Computed values

1. gas-phase dissociative ionization e⁻ + GaMeCl → GaCl + CH3⁺ + 2 e⁻: ωB97M-V//ωB97X-D3(BJ) (remark: not checked against measurements) 0 K thermochemical limit for the reaction 10.54 eV
2. gas-phase dissociative electron attachment e⁻ + HfCp2Br → HfCpBr + Cp⁻: B2GP-PLYP-D3(BJ)//ωB97X-D3(BJ) (remark: not checked against measurements; a ground state's spin is unsure) 0 K thermochemical limit for the reaction 2.96 eV
3. gas-phase dissociative ionization e⁻ + RhMeF → RhMe⁺ + F + 2 e⁻: B2GP-PLYP-D3(BJ)//ωB97X-D3(BJ) (remark: not checked against measurements; spin-contaminated) 0 K thermochemical limit for the reaction 11.78 eV
4. the gas-phase dissociative electron attachment e⁻ + SnH2(OH) → SnH(OH) + H⁻: r2SCAN-D4//ωB97X-D3(BJ) (remark: not checked against measurements) 0 K thermochemical limit for the reaction 0.93 eV
5. gas-phase dissociative electron attachment e⁻ + AlH3(NHMe2) → AlH2(NHMe2) + H⁻: CCSD(T)//ωB97X-D3(BJ) (remark: not checked against measurements) 0 K thermochemical limit for the reaction 3.02 eV
6. gas-phase ion-pair formation e⁻ + Si(iPr)F2 → SiF2⁻ + iPr⁺ + e⁻: r2SCAN-D4//ωB97X-D3(BJ) (remark: not checked against measurements) 0 K thermochemical limit for the reaction 8.49 eV
7. dissociative electron capture by gaseous C2F5Br to form the CF2Br⁻ anion and neutral CF3, parent molecule: bromopentafluoroethane: CCSD(T)//ωB97X-D3(BJ) (remark: not checked against measurements) 0 K thermochemical limit for the reaction 1.68 eV
8. electron-induced dipolar dissociation of gaseous AlCl3(NH3) into Cl⁻ and AlCl2(NH3)⁺: ωB97M-V//ωB97X-D3(BJ) (remark: not checked against measurements) 0 K thermochemical limit for the reaction 7.86 eV
9. ionizing collision of an electron with a free Si(CF3)Cl3 molecule producing Si(CF3)Cl2 + Cl⁺ + 2e: B2GP-PLYP-D3(BJ)//ωB97X-D3(BJ) (remark: not checked against measurements) 0 K thermochemical limit for the reaction 17.56 eV
10. gas-phase negative ion formation via e⁻ + Zr(SiH3)Cl3 → Zr(SiH3)Cl2⁻ + Cl: ωB97M-V//ωB97X-D3(BJ) (remark: not checked against measurements) 0 K thermochemical limit for the reaction 3.30 eV
11. gas-phase ion-pair formation e⁻ + Ni(MeCp)(allyl) → Ni(MeCp)⁺ + allyl⁻ + e⁻: B2GP-PLYP-D3(BJ)//ωB97X-D3(BJ) (remark: not checked against measurements; the double hybrid and the other functionals disagree; a ground state's spin is unsure) 0 K thermochemical limit for the reaction 10.20 eV
12. gas-phase dissociative electron attachment e⁻ + ZrF4(OMe2) → ZrF3(OMe2)⁻ + F: B2GP-PLYP-D3(BJ)//ωB97X-D3(BJ) (remark: not checked against measurements) 0 K thermochemical limit for the reaction 6.31 eV